Simulation summary

| Compound | Space group | Theory | CIELAB lightness | CIE a* | CIELAB b* | CIELAB chroma C* |
|---|---|---|---|---|---|---|
| Sm9Ga4 | I4/m | DFT (r2SCAN) | 79 | 1 | 2 | 2 |
| Hf2MnCu | Fm-3m | DFT (r2SCAN) | 78 | 0.00 | 9 | 9 |
| Ca2MgZn9 | R-3m | DFT (r2SCAN) | 89 | -2 | 3 | 3 |
| Sr3Ca12Al | P4/mmm | DFT (r2SCAN) | 88 | -3 | 14 | 14 |
| BiIn2Te3 | Immm | r2SCAN+rVV10 | 82 | 3 | -4 | 5 |
| MnFeZn6 | P4/mmm | DFT (r2SCAN) | 76 | 1 | 1 | 2 |
| SrCaPd4In2 | P-6m2 | DFT (r2SCAN) | 78 | -2 | 7 | 7 |
| Ta3Sn | P4/mmm | DFT (r2SCAN) | 78 | 0.00 | 0.00 | 0.00 |
| Zn5GaAl6 | P2/m | DFT (r2SCAN) | 92 | -3 | -4 | 5 |
| MoPt3 | I4/mmm | DFT (r2SCAN) | 86 | -2 | 1 | 2 |
| Ti8C4O3 | C2/m | DFT (r2SCAN) | 76 | -1 | 11 | 12 |
| Ni2ZrIn | Pmma | DFT (r2SCAN) | 79 | 1 | 4 | 4 |
| MoCoRu2 | P4/mmm | DFT (r2SCAN) | 87 | 0.00 | 1 | 1 |
| CaZn3Al2 | P6/mmm | DFT (r2SCAN) | 86 | -1 | 0.00 | 1 |
| Th3P4-type La3Se4 | - | r2SCAN+rVV10 | 54 | 1 | -11 | 11 |
| Pd2Au5In | Pbam | DFT (r2SCAN) | 80 | 3 | 5 | 6 |
| TiIrPtZn | F-43m | DFT (r2SCAN) | 74 | 5 | 2 | 6 |
| CrCoRh2 | Pmmm | DFT (r2SCAN) | 84 | 1 | 1 | 2 |
| SrMgPdSn2 | I-4m2 | DFT (r2SCAN) | 73 | -2 | -4 | 4 |
| PdSn4Se3 | Pm | r2SCAN+rVV10 | 79 | 1 | 1 | 2 |
| Ca3Mg2Al7 | R-3m | DFT (r2SCAN) | 84 | -1 | 0.00 | 2 |
| SrMg2Cu9 | P63/mmc | DFT (r2SCAN) | 87 | 3 | 7 | 8 |
| TaPt6Cu | P4/mmm | DFT (r2SCAN) | 84 | -3 | -1 | 3 |
| TaW2 | I4/mmm | DFT (r2SCAN) | 78 | 2 | 2 | 3 |